{"formula": "Y3RhPt2Zn2Sn", "sg": "Amm2", "xc": "r²SCAN", "permittivity at 633 nm (ε1)": -0.44, "permittivity at 633 nm (ε2)": 13}
{"formula": "Ag2Au8In", "sg": "#12", "xc": "r²SCAN", "permittivity at 633 nm (ε1)": -16, "permittivity at 633 nm (ε2)": 6.4}
{"formula": "MoCoB3", "sg": "#63", "xc": "r²SCAN", "permittivity at 633 nm (ε1)": -0.16, "permittivity at 633 nm (ε2)": 27}
{"formula": "Sc2IrPtAl4", "sg": "#38", "xc": "r²SCAN", "permittivity at 633 nm (ε1)": -2.4, "permittivity at 633 nm (ε2)": 18}
{"formula": "Hf3Mn2Rh", "sg": "P4/mmm", "xc": "r²SCAN", "permittivity at 633 nm (ε1)": 5.3, "permittivity at 633 nm (ε2)": 21}
{"formula": "Hf6NiSb2", "sg": "#189", "xc": "r²SCAN", "permittivity at 633 nm (ε1)": -0.13, "permittivity at 633 nm (ε2)": 19}
{"formula": "Rh2PdZn9", "sg": "#123", "xc": "r²SCAN", "permittivity at 633 nm (ε1)": -8.6, "permittivity at 633 nm (ε2)": 7.1}
{"formula": "LaAu5Ga2", "sg": "#71", "xc": "r²SCAN", "permittivity at 633 nm (ε1)": -12, "permittivity at 633 nm (ε2)": 17}
{"formula": "ScHf2Zr4Ti", "sg": "P4/mmm", "xc": "r²SCAN", "permittivity at 633 nm (ε1)": -6.0, "permittivity at 633 nm (ε2)": 17}
{"formula": "Zr6WRh5", "sg": "#71", "xc": "r²SCAN", "permittivity at 633 nm (ε1)": -1.9, "permittivity at 633 nm (ε2)": 21}
{"formula": "Sr2MgCu4Zn3", "sg": "#115", "xc": "r²SCAN", "permittivity at 633 nm (ε1)": -19, "permittivity at 633 nm (ε2)": 10}
{"formula": "Ca2Au7Sn2", "sg": "C2/m", "xc": "r²SCAN", "permittivity at 633 nm (ε1)": -9.5, "permittivity at 633 nm (ε2)": 16}
{"formula": "Cu5Au2Si", "sg": "#139", "xc": "r²SCAN", "permittivity at 633 nm (ε1)": -12, "permittivity at 633 nm (ε2)": 12}
{"formula": "Ca2Ir3Ge5", "sg": "#72", "xc": "r²SCAN", "permittivity at 633 nm (ε1)": 2.2, "permittivity at 633 nm (ε2)": 14}
{"formula": "Mn3Pt", "sg": "I4/mmm", "xc": "r²SCAN", "permittivity at 633 nm (ε1)": 7.0, "permittivity at 633 nm (ε2)": 18}
{"formula": "MgCu8Sn3", "sg": "#156", "xc": "r²SCAN", "permittivity at 633 nm (ε1)": -23, "permittivity at 633 nm (ε2)": 26}
{"formula": "SrAuBi3", "sg": "Pmn21", "xc": "r2SCAN+rVV10", "permittivity at 633 nm (ε1)": -0.14, "permittivity at 633 nm (ε2)": 20}
{"formula": "MgHf8", "sg": "#139", "xc": "r²SCAN", "permittivity at 633 nm (ε1)": -4.7, "permittivity at 633 nm (ε2)": 19}
{"formula": "La2Pt8Ge", "sg": "Amm2", "xc": "r²SCAN", "permittivity at 633 nm (ε1)": -6.2, "permittivity at 633 nm (ε2)": 24}
{"formula": "HfMn2Ge2", "sg": "#139", "xc": "r²SCAN", "permittivity at 633 nm (ε1)": 2.6, "permittivity at 633 nm (ε2)": 18}
{"formula": "YPdZnSi2", "sg": "#119", "xc": "r²SCAN", "permittivity at 633 nm (ε1)": 0.30, "permittivity at 633 nm (ε2)": 22}
{"formula": "MnCuSb2", "sg": "#38", "xc": "r²SCAN", "permittivity at 633 nm (ε1)": -12, "permittivity at 633 nm (ε2)": 21}
{"formula": "Ni2TiGa", "sg": "#194", "xc": "r²SCAN", "permittivity at 633 nm (ε1)": 3.9, "permittivity at 633 nm (ε2)": 21}
{"formula": "Sr3Cu2Zn4", "sg": "C2/m", "xc": "r²SCAN", "permittivity at 633 nm (ε1)": -10, "permittivity at 633 nm (ε2)": 11}
{"formula": "ordered Mg0.375Zn0.625", "sg": "#65", "xc": "r²SCAN", "permittivity at 633 nm (ε1)": -39, "permittivity at 633 nm (ε2)": 21}
{"formula": "Au2Zn2In", "sg": "#127", "xc": "r²SCAN", "permittivity at 633 nm (ε1)": -29, "permittivity at 633 nm (ε2)": 22}
{"formula": "Pb2OsO6", "sg": "#14", "xc": "r²SCAN", "permittivity at 633 nm (ε1)": 0.38, "permittivity at 633 nm (ε2)": 6.3}
{"formula": "Ti2MnIr", "sg": "#123", "xc": "r²SCAN", "permittivity at 633 nm (ε1)": 21, "permittivity at 633 nm (ε2)": 44}
{"formula": "Tm4Os7Ge6", "sg": "#229", "xc": "r²SCAN", "permittivity at 633 nm (ε1)": 3.5, "permittivity at 633 nm (ε2)": 15}
{"formula": "ScHfIrGa", "sg": "#99", "xc": "r²SCAN", "permittivity at 633 nm (ε1)": -1.3, "permittivity at 633 nm (ε2)": 20}
{"formula": "Ba4CdIn", "sg": "#123", "xc": "r²SCAN", "permittivity at 633 nm (ε1)": -5.6, "permittivity at 633 nm (ε2)": 9.0}
{"formula": "NbGa2", "sg": "#62", "xc": "r²SCAN", "permittivity at 633 nm (ε1)": 12, "permittivity at 633 nm (ε2)": 22}